Simulation summary

MgAl4As4Te (P21) (carriers: holes) was studied in HSE06 with spin-orbit coupling where it matters, averaged at 300 K, over all directions, where its avg. m_h* at the HSE06 level equals 0.62 mₑ.
Within HSE06 with spin-orbit coupling where it matters, averaged at 300 K, over all directions, PdP2 (C2/c) is found to have an avg. m_h* at the HSE06 level of 0.62 mₑ.
Within HSE06 with spin-orbit coupling where it matters, averaged at 300 K, over all directions, F3GeTl (R3m) is found to have an avg. m_h* at the HSE06 level of 2.01 mₑ.
Within HSE06 with spin-orbit coupling where it matters, averaged at 300 K, over all directions, ordered MgTe0.5S0.5 (P-4m2) is found to have an avg. m_h* at the HSE06 level of 0.67 mₑ.
Within HSE06 with spin-orbit coupling where it matters, averaged at 300 K, over all directions, As2MgSi (Pna21) (carriers: holes) is found to have an avg. m_h* at the HSE06 level of 0.47 mₑ.